Calculated properties

Within r2SCAN+rVV10, a surface O atom (bonded to 3 Hf, and to Zr of the adsorbate; 1.4 Å below the adsorbate-free surface's top heavy atom) beside the adsorbed product of the step O-H* + Zr(NMe2)4 → O-Zr(NMe2)3* + HNMe2 on hydroxyl-terminated monoclinic HfO2 (-111) (terminal OH: 2.3 nm⁻², bridging OH: 2.3 nm⁻², H2O: 2.3 nm⁻²) (coverage 0.76 per nm²) (remark: the product may have lower forms) is found to have a shortest bond length O-Hf of 2.11 Å, a longest bond length O-Hf of 2.57 Å and a bond length O-Zr (to the adsorbate) of 2.24 Å.